Computed values

crystal; space group; case; functional; remark; result
(100)-oriented YRh2Sn surface; I4/mmm, No. 139; t_film = 8.9 Å; r2SCAN+SOC; doubtful: it includes the strain energy of another functional's geometry; E_surf 1.2 J/m2
ordered GaSe0.75S0.25; Cm, No. 8; freestanding sheet, 1 ML; HSE06@PBE; doubtful; conduction band minimum below the vacuum level 3.5 eV